crystal; system; theory; remark; heat of reaction at 298 K (ΔH) [eV]
reaction Rh(C2H4)2(acac)(g) + 47/2 H2O2(g) → Rh(s) + 9 CO2(g) + 31 H2O(g); acac: acetylacetonate; CCSD(T) with measured sublimation enthalpies; -; -78.98
reaction of gaseous Ni(CH2CHCH2)2 with 2/3 Si3H8(g) to give solid NiSi2, 3 C2H2(g) and 14/3 H2(g); -; ωB97M-V with measured sublimation enthalpies and rev-vdW-DF2's formation energy of the solid; this method missed its lab check; 3.21
reaction MoO2I2(g) + 1/2 chd(g) → Mo(s) + 1/3 C6H6(g) + CO2(g) + 2 HI(g); chd: 1,3-cyclohexadiene; ωB97M-V with measured sublimation enthalpies; this method missed its lab check; -0.51
reaction 1/2 [IrCl3]2(g) + 3 HCOOH(g) → Ir(s) + 3 CO2(g) + 3/2 H2(g) + 3 HCl(g); -; ωB97M(2) with measured sublimation enthalpies; the same calculation in ωB97M-V missed its lab check; -2.37
the reaction Ru(CH3)Cp(CO)2(g) + 14 H2O(g) → Ru(s) + 8 CO2(g) + 18 H2(g); -; CCSD(T) with measured sublimation enthalpies; -; 5.04
reaction 4 Al(CH3CH(CH2)CH3)3(g) + 1/2 [RhCl3]2(g) → RhAl(s) + 3 Al(CH3CH(CH2)CH3)2Cl(g) + 6 CH3C(CH2)CH3(g) + 3 H2(g); -; ωB97M-V with measured sublimation enthalpies and rev-vdW-DF2's formation energy of the solid; this method missed its lab check; -4.24
reaction Ru(Me-amd)2(CO)2(g) + SiH3CH3(g) → RuSi(s) + 2 CH3NCCH2(g) + 2 HCN(g) + 2 CO(g) + 4 H2(g) + CH4(g); Me-amd: N,N'-dimethylacetamidinate; ωB97M(2) with measured sublimation enthalpies and rev-vdW-DF2's formation energy of the solid; the same calculation in ωB97M-V missed its lab check; 5.96
reaction 2 Ni(acac)2(g) + SiHCl3(g) + 15 H2(g) → Ni2Si(s) + 10 C2H4(g) + 3 HCl(g) + 8 H2O(g); acac: acetylacetonate; ωB97M-V with measured sublimation enthalpies and rev-vdW-DF2's formation energy of the solid; this method missed its lab check; 0.98